Calculated properties

* Mo₄S₇Se in Cm, #8: r2SCAN electron effective mass 0.63 mₑ